Cs4HF2Br in No. 47 / DFT-r2SCAN (remark: doubtful: the cell and its end members may not have kept one structure) / formation energy referenced to the Pmmm phases of Cs4H3Br and Cs4F3Br 22.31 meV atom⁻¹